Simulation summary

[BLYP] orthorhombic B₃N₂P [Imm2], biaxially strained by +2.4% in the (100) plane: average volume per atom = 8.5 Å³ per atom